First-principles data

With WC, we obtain for ordered CsMgZn3As1.5P1.5 [Fmm2] (Fmm2 configuration, 47% heteroatomic pairs) (remark: doubtful: it includes the strain energy of another functional's geometry) a formation energy of -0.38 eV/atom.

Calculations on ScTaC2 [Pmmn] with GGA-PBEsol yield a density of states within about 0.2 eV of the Fermi level of 0.144 states/eV per atom.

Calculations on InBiS2 [R-3m] (+0.8% biaxial strain in the (0001) plane) with optPBE-vdW yield a volume of 27.0 Å³/atom.

With GGA-PBEsol, we obtain for copper aluminum ditelluride (CuAlTe2) [I-42d] (+1.6% strain along [100], no Poisson relaxation) a calculated band gap of 1.05 eV. Measurements on unstrained CuAlTe2 (I-42d) find a band gap of 2.06 eV.

Calculations on Hf3PtS7Se [P3m1] with r2SCAN+D3(BJ) yield a bulk modulus of 43 GPa.

Calculations on gold(III) chloride (AuCl3) [P21/c] with GW (G0W0@r2SCAN) yield a calculated band gap of 3.15 eV.

Calculations on PuGaSn [P6/mmm] with SevenNet-0 (machine-learned potential) yield a volume of 23.1 Å³/atom.

Calculations on In6N3PAs2 [P3m1] (P3m1 order with 17% unlike pairs) with PET-MAD-S 1.6 (machine-learned potential) yield a formation energy of -0.04 eV/atom.

With SevenNet-0 (machine-learned potential), we obtain for AgCu7 [P-6m2] (remark: without LO-TO splitting) a highest zone-center phonon of 253 cm-1.

With r2SCAN meta-GGA, we obtain for CaLi [Pm-3m] an elastic constant C44 of 11.27 GPa, a Poisson's ratio (Hill average) of 0.270, a longitudinal speed of sound in a polycrystal of 4.844 km/s, a transverse speed of sound in a polycrystal of 2.719 km/s and an elastic Debye temperature of 283.4 K.

Calculations on CoNi7 [I4/mmm] with GGA-PBEsol yield a density of states within about 0.2 eV of the Fermi level of 1.454 states/eV per atom, a spin polarisation near the Fermi level of -77.81 %, a largest spin moment on one atom of 1.720 μB, a magnetocrystalline anisotropy per volume (positive for an easy axis) of -0.102 MJ/m³ and an orbital moment of the most magnetic element of 0.084 μB.

With HSE06 hybrid DFT, we obtain for Ta4Ru2NiAl9 [P4mm] a density of states within about 0.4 eV of the Fermi level of 0.455 states/eV per atom, a shear modulus (Hill average) of 75.93 GPa, a Young's modulus (Hill average) of 197.7 GPa, an elastic constant C11 of 246.6 GPa, an elastic constant C12 of 131.0 GPa and an elastic constant C13 of 128.3 GPa.

Calculations on TiIrSi [P-62m] with MACE-MPA-0 (machine-learned potential) yield a formation energy of -0.95 eV/atom.

Calculations on W2MoSiC4 [P3m1] (P3m1 configuration, 10% heteroatomic pairs) with HSE06 hybrid DFT (remark: doubtful: it includes the strain energy of another functional's geometry) yield an energy relative to the P3m1 order with 20% unlike pairs of -39.47 meV/atom.

With HSE06 hybrid DFT, we obtain for In5GaP3Sb3 [P3m1] (remark: doubtful: it includes the strain energy of another functional's geometry) a formation energy of -0.20 eV/atom.

With DFT-LDA, we obtain for Mg2In2O5 [P63/mmc] (remark: doubtful) a hole mass (harmonic mean over directions) of 3.569 m_e.